Computed values

HSE run on monoclinic UInBa2S6 [No. 14] finished: calculated band gap Eg = 2.1 eV
HSE run on zinc-blende MgSe [F-43m] finished: calculated Eg (direct) = 3.60 eV, mass density = 3.24 g/cm^3, E_compound − E_competing phases = 6 meV/atom; vs experimental value: band gap 4.05 eV (zinc blende, 300 K); MgSe (rock salt, Fm-3m): density 4.21 g/cm³
HSE run on trigonal LiGeS [No. 164] finished: calculated band gap Eg = 0.4 eV
r2SCAN+rVV10 with independent particles and HSE06's gap, where absorption reaches 1 per μm run on gamma-InSe [No. 160] finished: E(α = 1 μm⁻¹) = 1.25 eV
r²SCAN run on W2CuAl5 [P-4m2] finished: E_f = -0.2 eV per atom
r²SCAN run on rhombohedral Mo2Nb3B12 [No. 166], (10-14) slab finished: surface energy γ = 2.3 J/m²
r²SCAN run on trigonal GaZn2Cu2 [No. 164] finished: G = 56 GPa, tensile modulus = 143 GPa
r2SCAN+rVV10 run on Cs2TlAs3P4 [Cmc21] finished: maximum M2 (longitudinal acoustic mode) = 1080.47 10⁻¹⁵ s³/kg, largest Brillouin scattering figure of merit n⁷p²/ρv = 4095.4 10⁻⁹ m² s/kg, pressure derivative of the average refractive index (dn/dP) = 116.64 10⁻³ per GPa, max. stress optical coefficient (SOC) = 236.5 per TPa